First-principles data

transition-state theory on optB88-vdW//r2SCAN+rVV10 predicts that H2 adsorbed on a full inhibitor layer of ethanethiol (bound by EtSH → C2H5S* + ½ H2; 5.0 per nm²) on clean (100) surface of TiN (1.78 nm² cell, gas at 10 Pa) (remark: r2SCAN+rVV10 missed its lab check on layers' densities and losses) has a log10 of the equilibrium fractional coverage by the intact molecule, ignoring reactions (250 °C) of -10.5.
transition-state theory on HSE06-D3(BJ)//r2SCAN+rVV10 predicts that MoO2Cl2 adsorbed on a full inhibitor layer of phenylphosphonic acid (bound by PhPO3H2 + OH* → PC6H6O3* + H2O; 3.4 per nm²), less one molecule per cell, on amorphous SiO₂ surface bearing 4.1 OH groups per nm² (1.45 nm² cell, gas at 10 Pa) (remark: not checked against measurements; one patch of a glass that a learned potential made; the slab has a lower form; with estimated vibrations) has a log10 of the equilibrium fractional coverage by the intact molecule, ignoring reactions (400 °C) of -2.6.
transition-state theory on optB88-vdW//r2SCAN+rVV10 gives MoCl5 adsorbed on a full inhibitor layer of butanethiol (bound by BuSH + F* → C4H9S* + HF; 4.2 per nm²) on F-terminated amorphous HfO₂ (6.7 F nm⁻²) (1.19 nm² cell, gas at 10 Pa) (remark: not checked against measurements; one patch of a glass that a learned potential made; the slab has a lower form; with estimated vibrations) a log10 of the equilibrium fractional coverage by the intact molecule, ignoring reactions (400 °C) of -6.4.
transition-state theory on r2SCAN+rVV10 predicts that bis(ethylcyclopentadienyl)ruthenium adsorbed on a full inhibitor layer of isopropanol (bound by iPrOH → C3H7O* + ½ H2; 3.4 per nm²), less one molecule per cell, on clean (111) facet of Cu (1.48 nm² cell, gas at 10 Pa) (remark: not checked against measurements; with estimated vibrations) has a log10 of the equilibrium fractional coverage by the intact molecule, ignoring reactions (250 °C) of -5.2.